Computed values

The band of the antisymmetric deformation of CH3 bonded to Si (4 modes per cell) at the reacting site after the step O-H* + SiMe3Cl → O-SiMe2Cl* + CH4 on a-SiO2 surface at a coverage of 4.1 OH/nm² (cell covering 1.5 square nanometres) was studied in rev-vdW-DF2 (remark: such values missed their lab check in r2SCAN+rVV10; one small patch, and a learned potential made the glass; the product may have lower forms), where its ω_harm (intensity-weighted mean) equals 1399 cm⁻¹.
A loss peak (mostly the Si-H stretch of SiH bonded to three Si) in the infrared difference spectrum (after less before, reacting groups only, field normal to the surface, 20 cm-1 line width) of the step Si-H* + HfI4 → Si-HfI3* + HI on hydrogen-terminated silicon (100)-(2×1) with one hydrogen atom at each end of every dimer (cell covering 1.2 square nanometres) was studied in r2SCAN+rVV10 (remark: the product may have lower forms), where its harmonic frequency equals 2157 cm⁻¹.